Ta6FeP2 in P-62m, +1.12% shear strain between [1-100] and [11-20] by HSE06 hybrid DFT => density of states within about 0.2 eV of the Fermi level 0.555 states/eV per atom, energy relative to the unstrained cell 0.649 meV/atom, shear stress 1.191 GPa
Ru$_{4}$Pt in Immm, no. 71 by LAK => density of states within about 0.2 eV of the Fermi level 0.800 states/eV per atom
Mn$_{2}$MoN in R3m, no. 160 by r2SCAN meta-GGA => density of states within about 0.2 eV of the Fermi level 0.742 states/eV per atom, mean Fermi velocity 2.857 10⁵ m/s, spin polarisation near the Fermi level -8.53 %, largest spin moment on one atom 2.502 μB
SnHg$_{2}$F$_{6}$ in P$\bar{6}$2m, no. 189 by DFT (PBEsol) => density of states within about 0.2 eV of the Fermi level 0.132 states/eV per atom
Ti5Al2C3 in R-3m, -2% biaxial strain in the (11-20) plane by optB88-vdW => density of states within about 0.2 eV of the Fermi level 0.333 states/eV per atom
ordered Sn$_{0.5}$Si$_{3.5}$C in Imm2, no. 44 by AM05 => density of states within about 0.2 eV of the Fermi level 0.212 states/eV per atom
IrSi in P2$_{1}$/c, no. 14, +1.2% (001) biaxial strain by BEEF-vdW => density of states within about 0.2 eV of the Fermi level 0.098 states/eV per atom, energy relative to the unstrained cell 4.307 meV/atom, mean in-plane stress, positive in tension 4.091 GPa
Sn$_{2}$ZrS$_{4}$Te$_{2}$ in P$\bar{3}$m1, no. 164, -2.25% strain applied along the [11$\bar{2}$0] axis by DFT-LDA => density of states within about 0.2 eV of the Fermi level 0.317 states/eV per atom
Cu$_{2}$In$_{5}$ in C2/m, no. 12 by OFR2 => density of states within about 0.2 eV of the Fermi level 0.403 states/eV per atom
MnFe$_{5}$Pt$_{2}$ in I4/mmm, no. 139 by DFT-LDA => density of states within about 0.2 eV of the Fermi level 1.400 states/eV per atom, spin polarisation near the Fermi level -18.17 %, largest spin moment on one atom 2.624 μB
Mn$_{4}$CoAl$_{5}$ in P4/mmm, no. 123 by HLE17 => density of states within about 0.2 eV of the Fermi level 0.569 states/eV per atom, spin polarisation near the Fermi level -44.55 %, largest spin moment on one atom 3.294 μB
La$_{2}$Rh$_{4}$PtBi$_{3}$ in P$\bar{4}$m2, no. 115 by N12 => density of states within about 0.2 eV of the Fermi level 0.521 states/eV per atom
HfV$_{3}$Pb$_{2}$C$_{2}$ in P3m1, no. 156 by DFT-LDA => density of states within about 0.2 eV of the Fermi level 0.596 states/eV per atom
CuMo$_{8}$ in I4/mmm, no. 139, +0.5% strain applied along the [110] axis by HSE06 hybrid DFT => density of states within about 0.2 eV of the Fermi level 0.581 states/eV per atom, energy relative to the unstrained cell 0.209 meV/atom, uniaxial stress, positive in tension 0.881 GPa
Ag$_{2}$Cu$_{4}$Ir in Imm2, no. 44 by DFT (PBEsol) => density of states within about 0.2 eV of the Fermi level 0.564 states/eV per atom
Pb2Cu2CoO2S2 in I4/mmm by r2SCAN meta-GGA (remark: doubtful: the cells may be in different spin or electronic states, so their differences needn't come from the stated change) => density of states within about 0.2 eV of the Fermi level 0.320 states/eV per atom, spin polarisation near the Fermi level -52.29 %, largest spin moment on one atom 1.750 μB
PtRh$_{3}$Al in Imm2, no. 44 by vdW-DF-cx => density of states within about 0.2 eV of the Fermi level 0.971 states/eV per atom
TiSnPtSe6 in R3 by rev-vdW-DF2 => density of states within about 0.2 eV of the Fermi level 0.304 states/eV per atom
RuPd$_{5}$ in C2/m, no. 12 by DFT (PBEsol) => density of states within about 0.2 eV of the Fermi level 1.611 states/eV per atom
PdPtLiZn in I4/mmm by vdW-DF2 => density of states within about 0.2 eV of the Fermi level 0.222 states/eV per atom
Ti2InN in P63/mmc, -0.8% biaxial strain in the (10-10) plane by DFT (PBEsol) => density of states within about 0.2 eV of the Fermi level 0.561 states/eV per atom, energy relative to the unstrained cell 1.828 meV/atom, mean in-plane stress, positive in tension -2.451 GPa
NbAg3 in Fm-3m by r2SCAN meta-GGA => density of states within about 0.2 eV of the Fermi level 0.425 states/eV per atom, mean Fermi velocity 3.987 10⁵ m/s, shear modulus (Hill average) 34.75 GPa, Young's modulus (Hill average) 96.26 GPa, elastic constant C11 148.5 GPa, elastic constant C12 135.2 GPa
Si$_{2}$Se$_{3}$ in P$\bar{3}$1m, no. 162 by r²SCAN+rVV10 => density of states within about 0.2 eV of the Fermi level 0.362 states/eV per atom
B19 WIr, -1.2% strain applied along the [001] axis by OFR2 => density of states within about 0.2 eV of the Fermi level 0.600 states/eV per atom, mean Fermi velocity 5.605 10⁵ m/s